Computed values

LAK on r2SCAN geometries run on amorphous InGaZnO4 of low density (5.24 g/cm³), O atom (bonded to 1 In, 1 Ga and 1 Zn at 1.79 to 2.14 Å), defect-free, quenched sample 8 (remark: such values missed their lab check; a learned potential made the glass) finished: ¹⁷O quadrupole coupling C_Q (eQV_zz/h) = 3.62 MHz